Calculated properties

AlMo$_{3}$ (Pm$\bar{3}$n), vacancy-mediated migration of Au, substituting for Mo, as a complex with a vacant Mo site by RPBE on r2SCAN geometries (remark: not checked against measurements) -> binding energy of the solute–vacancy pair (positive values mean binding) 1.35 eV
non-crystalline In-Zn oxide of metal composition In:Zn = 1:5, O atom (bonded to 4 Zn; 2.87 Å from the defect) at an O vacancy holding one H (charge +1; as H on metal; the missing O was bonded to 2 In and 2 Zn; nearest metals Zn at 2.0 Å, Zn at 2.0 Å, In at 2.2 Å, In at 2.9 Å and Zn at 3.2 Å) by r²SCAN (remark: not checked against measurements; a learned potential made the glass; without the cell's charged background, about 0.2 eV higher per unit of positive charge; with the core hole its sign may differ) -> O 1s XPS binding energy shift (initial-state approximation) referenced to the mean of all O sites in the defect-free film 0.09 eV, defect-induced initial-state shift in the O 1s binding energy of the same atom 0.00 eV
a single Ge adatom on Si(100)-(2×1), with one H on each dimer atom by transition-state theory on HSE06//r2SCAN+rVV10 (remark: the same calculation in r2SCAN+rVV10 missed its lab check on barriers; the prefactor is assumed, and may be tenfold off) -> hopping rate per path in the easiest direction at 25 °C 4.4e-08 s⁻¹, hopping rate per path in the easiest direction at 100 °C 0.00062 s⁻¹, hopping rate per path in the easiest direction at 250 °C 36 s⁻¹, hopping rate per path in the easiest direction at 400 °C 17000 s⁻¹
α-cristobalite SiO2(101) with 4.9 single silanols per nm², reaction O-Mn(EtCp)* + NH3 → O-Mn(NH2)* + EtCpH (co-reactant's ligand exchange; following O-H* + Mn(EtCp)2 → O-Mn(EtCp)* + EtCpH; the grafted Mn is bonded to one O and one OH of the surface), 1.63 nm² cell by HSE06-D3(BJ)//r2SCAN+rVV10 (remark: not checked against measurements) -> energy of adsorption before reaction, with negative values for bound states -0.92 eV, best-site reaction energy including product desorption, from separated reactants to separated products (best of the sites found) 0.70 eV
C (Fd$\bar{3}$m), point defect W$_\text{C}$, total magnetic moment 0 μB for q = +2 and 1 μB for q = +1 by HISS + one-dimensional multiphonon theory with HSE06 coupling (remark: such values missed their lab check badly, and real capture can be far faster) -> direct non-radiative multiphonon capture cross-section for holes at 300 K, defect initially in charge state +1 4.9e-22 cm²
ordered Hf$_{0.5}$Zr$_{0.5}$O$_{2}$ (Pc), point defect Cr$_\text{Hf}$, polar orthorhombic phase, Hf and Zr in alternate (001) planes, charge 0, spin 1, about C1 symmetry, nucleus: O with 1 Cr at 1.97 Å, 2 Zr at 2.15 to 2.28 Å and 1 Hf at 2.40 Å, 1.97 Å from the atom with the most spin by HSE -> p-projected spin magnetization within the atom's PAW sphere -0.037 electrons
CH$_{2}$OH adsorbed on Mo(321) already carrying 6.3 I adatoms per square nanometre, slab cell with a surface area of 1.11 nm² by r2SCAN+rVV10//rev-vdW-DF2 (remark: the same calculation in rev-vdW-DF2 missed its lab check on clean surfaces) -> ΔE$_{form}$ with CH$_{4}$, H$_{2}$O and H$_{2}$ gases as the energy reference 1.03 eV, shift in adsorption energy vs. the clean surface (positive if weaker) 0.79 eV
MgO, Sc$_\text{Mg}$-Sc$_\text{Mg}$ associate, charge +1, spin 1/2, about D2h symmetry, nucleus: O with 6 Mg at 2.09 to 2.10 Å, 4.71 Å from the atom with the most spin, mean of 2 alike by HSE -> oxygen-17 hyperfine interaction tensor eigenvalue closest to zero -1.76 MHz, ¹⁷O A-tensor eigenvalue of intermediate magnitude -1.79 MHz, oxygen-17 hyperfine interaction tensor eigenvalue farthest from zero -2.56 MHz, core contribution to the ¹⁷O Fermi contact term 0.10 MHz
fluorite CaF$_{2}$, point defect Cr$_\text{i}$ by r²SCAN -> net atomic charge of Cr from Bader analysis, defect charge state +4 2.22 e, net atomic charge of Cr from Bader analysis, defect charge state +3 1.99 e, net atomic charge of Cr from Bader analysis, defect charge state +2 1.54 e, net atomic charge of Cr from Bader analysis, defect charge state +1 0.98 e, net atomic charge of Cr from Bader analysis, defect charge state -1 -0.31 e, net atomic charge of Cr from Bader analysis, defect charge state -3 -1.45 e
Ta$_{2}$N (P$\bar{3}$m1), free-standing 0.98 nm thick (0001) film, 6 atomic layers thick, terminated on each side by Ta 1.26 Å above the next N plane before relaxation, current in the [11$\bar{2}$0] direction at 300 K by r²SCAN (remark: not checked against measurements) -> ballistic-limit G/W (chemical potential shift Δμ = -0.2 eV) 7.55 G₀/nm, ballistic-limit G/W (chemical potential shift Δμ = -0.1 eV) 6.52 G₀/nm, ballistic-limit G/W (chemical potential shift Δμ = +0.1 eV) 7.57 G₀/nm, ballistic-limit G/W (chemical potential shift Δμ = +0.2 eV) 6.70 G₀/nm
Ir(111)-(2×2) with 0.25 ML of O in fcc sites, Mo atom (in Cl4Mo; bonded to 4 Cl, and to O and 2 Ir of the surface) of reacted MoCl5 (split into Cl4Mo (on Ir and O) and Cl (on Ir)), adsorbed at an areal density of 0.98/nm² by r2SCAN+rVV10 (remark: other products may be lower) -> minimum Mo–Cl bond length 2.31 Å, length of the longest molybdenum–chlorine bond 2.81 Å, Mo–O bond length to the surface 1.75 Å, smallest r(Mo–Ir) to a substrate atom 2.53 Å, maximum Mo–Ir bond distance to the substrate 2.94 Å, z coordinate relative to the highest non-hydrogen atom of the slab without adsorbate 1.0 Å
diffusion of the pair of substitutional Cu and a vacancy on Si sites along the Σ11 (113)[1-10] symmetric tilt grain boundary in fluorite CoSi2 by r²SCAN (remark: not checked against measurements; a path might leave an antisite behind; a lower path may exist) -> migration barrier E$_{m}$, [1$\bar{1}$0] direction 2.08 eV, minimum migration barrier over directions, relative to the bulk value 0.27 eV, migration barrier in the easiest direction minus the bulk's, plus the segregation energy -2.75 eV
[Fe(CN)$_{2}$(H$_{2}$O)$_{4}$]+ in aqueous media, octahedral, doublet, ligand bound by 2 C; ligand, in any protonation state: cyanide by B3LYP-D4/C-PCM with no outer waters -> bond distance d(O–H) for the H with the most positive atomic charge 0.973 Å, vibrational ZPE 313.6 kJ mol⁻¹, coordination number of iron 6
antipolar orthorhombic Pbca ZrO$_{2}$ with cation fractions of 3.12% magnesium and 6.25% niobium, relaxed lattice parameters and positions (zero stress), one Zr$_{29}$Nb$_{2}$MgO$_{64}$ SQS, no configurational averaging by r2SCAN+rVV10 -> effective number of nearest neighbors of O 3.4, d$_{mean}$(O), bond length 2.138 Å
thermal ALD of HfN on Hf/N-terminated HfN(100) from Hf(N(CH3)2)4, then H2, then NH3, doses: 10 Pa for 2 s then 100 Pa for 10 s then 100 Pa for 10 s, with 5 s purges by a mean-field microkinetic model on optB88-vdW//rev-vdW-DF2 (worse than guessing on published processes) (remark: this model missed its lab check; the model lacks some of a nitride's states, so a lack of growth may be false; growth from the precursor alone may be false; the model has no sink for the precursor's carbon, so any that stays limits growth; no growth of HfN, with solid C favoured; that may be false, as this functional puts deposition too far uphill) -> net per-cycle Hf growth at 200 °C 0.052 atoms/nm², net per-cycle N growth at 200 °C 0.070 atoms/nm²
InGaZnO$_{4}$ (space group R3m) doped with 1.4×10²¹ cm⁻³ Ce on 11.1% of the In sites, crystalline, separate Ga and Zn layers, periodic dopants (q = 0), undoped r2SCAN cell, w/o SOC by TASK on r2SCAN geometries (remark: not checked against measurements; one dopant per cell can't show mixed charge states; dopant states pin the Fermi level, so the carrier count is an estimate) -> n/N$_{D}$ 0.31
a free-standing (011) film of 8 cation layers cut from polar orthorhombic (Pca21) ZrO2, polar axis c, with 1 HF taken up on each face per 38 Å² cell by LDA on r2SCAN+rVV10 geometries (remark: not checked against measurements; includes the effect of the field from its faces' net charge; the bare film is only metastable; it may have no barrier to the lower form; only metastable) -> adsorption energy per HF relative to the bare film (negative if favorable) -2.591 eV
aqueous conversion of [Y(NH2O)(H2O)6]²⁺ (dodecahedral, singlet, ligand bound by 1 O on N and 1 amine N) to [Y(NH2OH)(OH)(H2O)7]²⁺ (tricapped trigonal prismatic, singlet, ligand bound by 1 O on N, protonated at amine N), balanced by liquid water; ligand, in any protonation state: hydroxylamine by ωB97M-V/SMD//B3LYP-D4 with 12 explicit outer waters and a learned potential's vibrations (remark: not checked against measurements; unsure by about 10 kJ/mol) -> Gibbs energy change under standard-state conditions at 25 °C 28.0 kJ mol⁻¹
gaseous SiCl2(NCMe), name: (acetonitrile)dichlorosilicon by binary-encounter-Bethe (BEB) theory on G0W0 levels//ωB97X-D3(BJ) (remark: this method missed its lab check) -> maximum total electron-impact ionization cross section 17.6 Å²
charge-compensated Al/Gd co-doped polar orthorhombic Hf$_{0.5}$Zr$_{0.5}$O$_{2}$ (Pca2_1) with Al on 6.25% and Gd on 6.25% of cation sites and vacancies on 3.12% of O sites, relaxed lattice parameters and positions (zero stress), one Hf$_{14}$Zr$_{14}$Al$_{2}$Gd$_{2}$O$_{62}$ SQS, no configurational averaging by r2SCAN+rVV10 -> effective number of nearest neighbors of Al 5.0, d$_{mean}$(Al), bond length 1.911 Å
non-crystalline In-Zn oxide of metal composition In:Zn = 1:2, Zn atom (bonded to 4 O; 3.75 Å from the defect) at an O vacancy holding one H (charge +1; as H on metal; the missing O was bonded to 3 In and 2 Zn; nearest metals Zn at 1.9 Å, In at 2.1 Å, In at 2.5 Å, In at 2.7 Å and Zn at 2.7 Å) by LAK on r2SCAN geometries (remark: such values missed their lab check; a learned potential made the glass) -> ⁶⁷Zn C_Q 23.4 MHz
Al replacing Zr near the interface of an amorphous ZrO$_{2}$ layer on amorphous Al$_{2}$O$_{3}$, distance to interface 1 = 2.7 Å, in a-ZrO$_{2}$, O coordination number 8 by r²SCAN (remark: one site in one model; shallow levels aren't counted; includes a wider rearrangement of the stack) -> stable charge state q at E$_{F}$ = E$_{V}$ (amorphous ZrO$_{2}$) 1 e, stable charge q with the Fermi energy at the amorphous ZrO$_{2}$ conduction-band edge -1 e
near-interface V_Si in the HfO$_{2}$/SiO$_{2}$/Si(110) gate stack, 0.8 Å into the Si from interface 1, the upper (110) face of Si against SiO2, at a site bonded to 1 O + 3 Si, Fermi level at the VBM of Si, against Si by HISS (remark: one site in one model; includes a wider rearrangement of the stack; the carrier is trapped on other atoms nearby; not checked against measurements) -> formation energy, charge state -1 3.84 eV
Al$_{3}$Ru$_{2}$ (I4/mmm), free-standing 0.36 nm thick (101) film, 6-atomic-layer slab with two Al-terminated surfaces, each cleaved 0.58 Å above the underlying Al layer by r²SCAN (remark: partly reconstructed from the ideal cut) -> separation of atomic planes 1 and 2 from the top after relaxation 0.247 Å, separation of atomic planes 2 and 3 from the top after relaxation 1.256 Å, relaxed interlayer distance between layers 3 and 4 from the top (negative because their order is reversed) -0.540 Å